Sb₃O₄Cl (#13), temperature: 300 K | r2SCAN | lattice thermal conductivity κL 1.2 W/m-K | κ_lat without phonon-isotope scattering 1.2 W/m-K | polycrystalline lattice thermal conductivity (100 nm grain size) 1.1 W/m-K | thermal diffusivity α (lattice only) 0.66 mm²/s | volumetric heat capacity at constant volume 1.89 MJ/(m³ K) | heat-capacity-weighted relative anharmonic linewidth (% of phonon frequency) 5.6
molybdenum tetraphosphide (#15) | r²SCAN + spin-orbit coupling (remark: The undoped crystal's own electrons and holes change the coefficient by 10 μV/K or more up to 10²⁰ per cm³ at 300 K, up to 10²⁰ at 600 K and up to 10²⁰ at 900 K, and the second set's often at heavier doping and lower temperature too. Those values, of which some even have their sign reversed, hang on the overlap, and on giving electrons and holes the same relaxation time. r2SCAN can close a real gap. HSE06 gives these bands a gap of 0.03 eV) | electrical conductivity divided by relaxation time (undoped, third-best conducting axis, 300 K) 14 ×10¹⁸ per Ω m s | electrical conductivity divided by relaxation time (undoped, third-best conducting axis, 600 K) 18 ×10¹⁸ per Ω m s | electrical conductivity divided by relaxation time (undoped, third-best conducting axis, 900 K) 22 ×10¹⁸ per Ω m s
Cu₂HgGeTe₃S (#8), temperature: 300 K | r²SCAN+rVV10 | grain-interior phonon thermal conductivity parallel to a at 100 nm grain size 1.2 W/m-K | lattice thermal conductivity along the b axis within a single 100 nm grain 1.1 W/m-K | lattice thermal conductivity along the c axis within a single 100 nm grain 0.96 W/m-K
AgCu₂AsTe₄ (#121) | r²SCAN+rVV10 | mean Ag on-site force constant 57 N/m | mean Cu on-site force constant 79 N/m | mean As on-site force constant 132 N/m | mean Te on-site force constant 112 N/m
LaTiSbO6 (P312), at 300 K | r2SCAN | force from third-order IFCs as % of that from second-order IFCs at classical thermal displacements 15 | percentage share of four-phonon interactions in the scattering of heat-conducting phonons 5 | percentage of lattice thermal conductivity from wave-like tunnelling 5
HfZr₃O₈ (#1) | r2SCAN | mh* (Fröhlich model) 2.3 m₀ | electron Fröhlich mass 2.6 m₀
IrPTe (#61) | r²SCAN + spin-orbit coupling (remark: The undoped crystal's own electrons and holes change the coefficient by 10 μV/K or more up to 10¹⁸ per cm³ at 900 K, and the second set's often at heavier doping and lower temperature too. Those values hang on the gap, and on giving electrons and holes the same relaxation time. r2SCAN usually makes a gap too narrow. HSE06 gives these bands a gap of 1.54 eV) | Seebeck coefficient S (undoped, DOS scattering, 600 K) -452 uV/K | Seebeck coefficient S (undoped, DOS scattering, 900 K) -301 uV/K
BiSb₇Te₁₂ (#12) | r²SCAN+rVV10 (remark: without LO-TO splitting) | highest optical phonon frequency at Γ 170 cm-1